Calculated properties

1. cubic double perovskite BYNO, (111) plane strained biaxially by +0.5%: GGA-PBE minimum optical phonon frequency ω$_{min}$ at the Γ point (imaginary modes negative) -88.46 cm⁻¹
2. O6 Pb1 Sr2 Zr1 [Amm2]: MACE-MPA-0+D3(BJ) (machine-learned potential) minimum optical phonon frequency ω$_{min}$ at the Γ point (imaginary modes negative) -27.19 cm⁻¹
3. As1 Cu1 F1 Ga1 [I2$_1$2$_1$2$_1$]: PET-MAD-S 1.6 (machine-learned potential) minimum optical phonon frequency ω$_{min}$ at the Γ point (imaginary modes negative) 40.72 cm⁻¹
4. CuO [P42/mmc], +2.4% uniaxial strain along [001]: CHGNet 0.3.0 (machine-learned potential) minimum optical phonon frequency ω$_{min}$ at the Γ point (imaginary modes negative) 119.7 cm⁻¹
5. rock-salt magnesium oxide, (111) plane strained biaxially by -0.8%: GGA-PBE minimum optical phonon frequency ω$_{min}$ at the Γ point (imaginary modes negative) 384.6 cm⁻¹, mean high-frequency relative permittivity 3.147, directionally averaged long-wavelength refractive index 1.774, Δn (n$_e$ − n$_o$) 0.005 [observed: unstrained MgO (Fm-3m): electronic permittivity = 2.95 (square of refractive index); unstrained MgO (periclase, Fm-3m): refractive index = 1.735 (at 589 nm)]
6. platinum diselenide (PtSe$_2$), freestanding sheet: PET-MAD-S 1.6 (machine-learned potential) minimum optical phonon frequency ω$_{min}$ at the Γ point (imaginary modes negative) 161.3 cm⁻¹
7. Y4Te2Se [R-3m]: PET-MAD-S 1.6 (machine-learned potential) minimum optical phonon frequency ω$_{min}$ at the Γ point (imaginary modes negative) 61.67 cm⁻¹
8. Ge1 Hf1 O8 Si2 [P3]: MACE-MPA-0 (machine-learned potential) minimum optical phonon frequency ω$_{min}$ at the Γ point (imaginary modes negative) -32.34 cm⁻¹
9. Ag1 Co1 Cu3 [I4mm]: EAM (force field) minimum optical phonon frequency ω$_{min}$ at the Γ point (imaginary modes negative) 74.58 cm⁻¹
10. hcp gold [P6$_3$/mmc]: PET-MAD-S 1.6 (machine-learned potential) minimum optical phonon frequency ω$_{min}$ at the Γ point (imaginary modes negative) 39.12 cm⁻¹
11. B2 Co3 Zr1 [P6/mmm]: PET-OMAD-S (machine-learned potential) minimum optical phonon frequency ω$_{min}$ at the Γ point (imaginary modes negative) 141.4 cm⁻¹
12. Al4SbAs3 [P-43m]: GGA-PBEsol minimum optical phonon frequency ω$_{min}$ at the Γ point (imaginary modes negative) 78.06 cm⁻¹, Δn (n$_e$ − n$_o$) 0.000
13. Ag1 Br2 Cu1 [R$\bar{3}$m]: GFN1-xTB (tight binding) minimum optical phonon frequency ω$_{min}$ at the Γ point (imaginary modes negative) 50.67 cm⁻¹
14. Hf1 Hg2 [Fd$\bar{3}$m]: r²SCAN minimum optical phonon frequency ω$_{min}$ at the Γ point (imaginary modes negative) -64.59 cm⁻¹
15. SnCdS2 [P4/mmm], +3% uniaxial strain along [100]: GGA-PBEsol minimum optical phonon frequency ω$_{min}$ at the Γ point (imaginary modes negative) 48.67 cm⁻¹
16. Bi2 K1 Li1 O6 [R3]: MACE-MPA-0 (machine-learned potential) minimum optical phonon frequency ω$_{min}$ at the Γ point (imaginary modes negative) 87.45 cm⁻¹
17. tetragonal perovskite barium titanate, (110) plane strained biaxially by +2%: MACE-MPA-0+D3(BJ) (machine-learned potential) minimum optical phonon frequency ω$_{min}$ at the Γ point (imaginary modes negative) -171.4 cm⁻¹
18. S1 Se3 Te1 Zn5 [Imm2]: GGA-PBE minimum optical phonon frequency ω$_{min}$ at the Γ point (imaginary modes negative) 46.47 cm⁻¹
19. Cd1 Te2 Zn1 [R3m], (0001) plane strained biaxially by -1.5%: GGA-PBEsol minimum optical phonon frequency ω$_{min}$ at the Γ point (imaginary modes negative) 31.18 cm⁻¹
20. Al1 Ga1 [P4/mmm]: DFT-LDA minimum optical phonon frequency ω$_{min}$ at the Γ point (imaginary modes negative) 108.6 cm⁻¹
21. Al3 As2 P1 [I$\bar{4}$m2]: PET-OMAD-S (machine-learned potential) minimum optical phonon frequency ω$_{min}$ at the Γ point (imaginary modes negative) 83.04 cm⁻¹
22. Lu1 Nb1 O8 Si2 [I$\bar{4}$m2]: SevenNet-l3i5+D3(BJ) (machine-learned potential) minimum optical phonon frequency ω$_{min}$ at the Γ point (imaginary modes negative) 107.2 cm⁻¹
23. B1 C1 O1 Sc1, freestanding sheet, with the lattice vectors of InBCO: GGA-PBEsol minimum optical phonon frequency ω$_{min}$ at the Γ point (imaginary modes negative) -133.9 cm⁻¹
24. Al2 Ga1 P3 [I$\bar{4}$m2]: GGA-PBEsol minimum optical phonon frequency ω$_{min}$ at the Γ point (imaginary modes negative) 106.8 cm⁻¹, mean high-frequency relative permittivity 9.046, directionally averaged long-wavelength refractive index 3.008
25. Br2 Ca2 Cu1 O2, freestanding sheet: r²SCAN minimum optical phonon frequency ω$_{min}$ at the Γ point (imaginary modes negative) 57.11 cm⁻¹
26. Ge2 Hf1 O8 Zr1 [C222]: CHGNet 0.3.0 (machine-learned potential) minimum optical phonon frequency ω$_{min}$ at the Γ point (imaginary modes negative) 70.12 cm⁻¹
27. hexagonal close-packed titanium: PET-MAD-S 1.6 (machine-learned potential) minimum optical phonon frequency ω$_{min}$ at the Γ point (imaginary modes negative) 121.0 cm⁻¹
28. Ag1 Al1 [P$\bar{6}$m2], +2.4% biaxial strain parallel to (0001), zero out-of-plane strain: GGA-PBE minimum optical phonon frequency ω$_{min}$ at the Γ point (imaginary modes negative) 119.5 cm⁻¹
29. wurtzite InN [P63mc], -1.5% biaxial strain in the (0001) plane: GGA-PBE minimum optical phonon frequency ω$_{min}$ at the Γ point (imaginary modes negative) 81.11 cm⁻¹
30. SrMg2N2 [P-3m1]: GGA-PBE minimum optical phonon frequency ω$_{min}$ at the Γ point (imaginary modes negative) 131.3 cm⁻¹, mean high-frequency relative permittivity 6.147, directionally averaged long-wavelength refractive index 2.479
31. SnSiGe2 [P3m1], +2.4% uniaxial strain along [11-20]: GGA-PBE minimum optical phonon frequency ω$_{min}$ at the Γ point (imaginary modes negative) 40.63 cm⁻¹
32. I6 Sb1 Y1 [R3]: PET-MAD-S 1.6+D3(BJ) (machine-learned potential) minimum optical phonon frequency ω$_{min}$ at the Γ point (imaginary modes negative) 37.59 cm⁻¹